Simulation summary

RPBE predicts that O diffusion in bulk fcc Ir (remark: the same calculation in r2SCAN missed its lab check) has a Q_d, including any defect formation of 2.63 eV. RPBE predicts that Zn diffusion along the fcc Cu Σ3[1-10](111) STGB (remark: the same calculation in r2SCAN missed its lab check) has an Arrhenius activation energy for diffusion along [1-10], including any point-defect formation term of 1.61 eV, an Arrhenius activation energy for diffusion along [11-2], including any point-defect formation term of 1.61 eV, a change in diffusion activation energy from bulk to boundary (direction of lowest activation energy) of -0.03 eV and an activation energy in the easiest direction minus the bulk value, plus the segregation energy of -0.03 eV. DFT (PBEsol) gives intragranular diffusion of F in bulk Ru (remark: the same calculation in r2SCAN missed its lab check) a Q_d, including any defect formation of 1.92 eV. RPBE predicts that magnesium interfacial diffusion at the coincidence-lattice interface of Ru(0001) against Ti-terminated TiN(111) (commensurate 16:13 interface supercell, rotated 13.9°, TiN strained 0.3%/0.3%) (remark: the same calculation in r2SCAN missed its lab check; an idealized interface) has an Arrhenius activation energy for diffusion along [2-1-10], including any point-defect formation term of 3.66 eV, an Arrhenius activation energy for diffusion along [01-10], including any point-defect formation term of 3.66 eV, a change in diffusion activation energy from bulk to boundary (direction of lowest activation energy) of -0.88 eV and an activation energy in the easiest direction minus the bulk value, plus the segregation energy of -1.18 eV.